DFT results

rhombohedral ordered Mg0.2Zn0.8Se0.4Te0.6 in R3m, rhombohedral, +2% [11-20] uniaxial strain, lateral dimensions fixed
functional: r2SCAN meta-GGA
mean nearest-neighbor separation: 2.567 Å
minimum first-shell coordination distance d_min of Se: 2.463 Å
longest Se–X distance (X = first-shell neighbor): 2.579 Å

hexagonal W3Se2Te4 in P-6m2, hexagonal, keeping the V3Se2Te4 lattice
functional: r²SCAN+rVV10
mean nearest-neighbor separation: 2.672 Å
W-site bond length averaged over the 6 nearest neighbours: 2.672 Å

rhombohedral Nb6Fe7 in R-3m, rhombohedral, keeping the Nb6V7 lattice
functional: r2SCAN meta-GGA
mean nearest-neighbor separation: 2.640 Å
d_avg (Fe site to first-shell neighbours): 2.741 Å

trigonal Mg6SSeTe4 in P3m1, trigonal, +2.25% shear, axes [0001] and [11-20]
functional: HSE06 hybrid DFT
mean nearest-neighbor separation: 2.654 Å
minimum first-shell coordination distance d_min of Se: 2.563 Å
longest Se–X distance (X = first-shell neighbor): 2.644 Å

orthorhombic Ti15Al6Bi2As in Fmmm, orthorhombic, keeping the Ti15In6Bi2As lattice
functional: r2SCAN meta-GGA
mean nearest-neighbor separation: 2.861 Å
Al-site bond length averaged over the 12 nearest neighbours: 2.910 Å

tetragonal YSn3 in P4/mmm, tetragonal, keeping the NpSn3 lattice
functional: GGA-PBEsol
mean nearest-neighbor separation: 3.224 Å
Y-site bond length averaged over the 12 nearest neighbours: 3.230 Å

trigonal V2MoO6 in P-31m, trigonal, keeping the Nb2MoO6 lattice
functional: r2SCAN meta-GGA
mean nearest-neighbor separation: 2.031 Å
V-site bond length averaged over the 6 nearest neighbours: 2.031 Å

cubic Li9NSe3 in Pm-3m, cubic, keeping the Li9NS3 lattice
functional: HSE06 hybrid DFT
mean nearest-neighbor separation: 2.180 Å
Se-site bond length averaged over the 10 nearest neighbours: 2.550 Å

monoclinic WVS4 in Cm, monoclinic, keeping the WMoS4 lattice
functional: r²SCAN+D3(BJ)
mean nearest-neighbor separation: 2.359 Å
V-site bond length averaged over the 6 nearest neighbours: 2.355 Å

Al2AsSb in Aem2, on the lattice of Ga2AsSb
functional: r2SCAN meta-GGA
mean nearest-neighbor separation: 2.506 Å
Al-site bond length averaged over the 4 nearest neighbours: 2.558 Å

monoclinic Ru2Nb2C3 in C2/m, monoclinic, keeping the Cr2Nb2C3 lattice
functional: r2SCAN meta-GGA
mean nearest-neighbor separation: 2.033 Å
Ru-site bond length averaged over the 4 nearest neighbours: 2.002 Å

trigonal lead metaantimonate in P-31m, trigonal, +1.5% [1-100] uniaxial strain, lateral dimensions fixed
functional: GGA-PBEsol
mean nearest-neighbor separation: 2.075 Å
minimum first-shell coordination distance d_min of Pb: 2.560 Å
longest Pb–X distance (X = first-shell neighbor): 2.579 Å